InSb (indium antimonide) in P63/mmc, #194, at 1 GPa by RPA@r²SCAN -> enthalpy relative to the rock-salt phase 33.05 meV/atom